First-principles data

formula & functional & remark & result \\
\hline
trigonal Se(10-10)/rhombohedral Ga2O3(0001) & r2SCAN+rVV10 & - & work of separation (WoS) 0.525 J/m2; d_min (film–substrate) 2.69 Å; dipole potential step across the interface -1.20 eV \\
cubic NaCl(100)/monoclinic Ga2Se3(010), coincidence cell 2 & r2SCAN+rVV10 & - & work of separation (WoS) 0.320 J/m2; d_min (film–substrate) 2.40 Å; dipole potential step across the interface -1.05 eV \\
tetragonal SnO2(100)/monoclinic BiScO3(010) & r2SCAN+rVV10 & - & work of separation (WoS) 2.00 J/m2; d_min (film–substrate) 1.98 Å \\
cubic NaCl(100)/monoclinic SrNb2O6(011) & r2SCAN+rVV10 & - & work of separation (WoS) 0.607 J/m2; d_min (film–substrate) 2.44 Å; dipole potential step across the interface 1.33 eV \\
rock-salt KF(100)/triclinic Nb2Se9(001), coincidence cell 2 & r2SCAN+rVV10 & - & work of separation (WoS) 0.121 J/m2; d_min (film–substrate) 3.24 Å; dipole potential step across the interface -0.234 eV \\
cubic CaO(100)/orthorhombic Bi2SiO5(100) & r2SCAN+rVV10 & - & work of separation (WoS) 1.19 J/m2; d_min (film–substrate) 2.18 Å; dipole potential step across the interface -0.962 eV \\
cubic TaC(100)/cubic SrSe(100) & r2SCAN+rVV10 & this method failed a lab check: work of separation & work of separation (WoS) 0.696 J/m2 \\
tetragonal TiSb2(110)/rock-salt MgO(100) & r2SCAN+rVV10 & this method failed a lab check: work of separation & work of separation (WoS) 0.372 J/m2 \\